Calculated properties

Ba8In5Ta5O27 in P-3m1 by r2SCAN => V/N 14.2 Å³/atom